First-principles data

SevenNet-0 (machine-learned potential) run on rhombohedral VCoNiSi3 (R3m), ε = +2.25% along [1-100], all other strain components zero finished: total energy per atom referenced to zero strain = 5.166 meV per atom, uniaxial stress (tension positive) = 5.409 GPa
MACE-MPA-0+D3(BJ) (machine-learned potential) run on O1-nickel dioxide (P-3m1), sheared by +3.38% between the [11-20] and [1-100] axes finished: total energy per atom referenced to zero strain = 2.327 meV per atom, shear component of the stress tensor = 2.111 GPa